Simulation summary

| Crystal | Case | Method | Remark | Thermodynamically stable charge state [e] |
|---|---|---|---|---|
| added sodium atom in amorphous SiO2 of normal density made by bond switching | EF at midgap | HSE06 on r2SCAN geometries | not checked against measurements; the glass is a bond-switching model | 1 |